DFT results

According to r2SCAN meta-GGA, La2Ru2Ir2As3P (C2) (remark: doubtful: the cell and its end members may not have kept one structure) has an energy of mixing from LaRuIrAs2 and LaRuIrP2 in the I-4m2 structure of -2.345 meV/atom.